Calculated properties

HSE06 run on beta-Ga2O3 (C2/m), C-Fe pair (CO–FeGa), charge +3, spin 2, on the Ga site with 6 O at a mean 2.00 Å and the O site with 3 Ga at a mean 1.87 Å, about Cs symmetry, nucleus: Fe with 3 O at 1.97 to 2.15 Å and 1 C at 2.49 Å, part of the defect and with the most spin (remark: transition-metal guests' couplings missed their lab check; the orbital term is left out, and may be large) finished: ⁵⁷Fe Fermi contact coupling = -9.12 MHz, iron-57 axial hyperfine constant (A∥ − A_iso)/2 = 6.09 MHz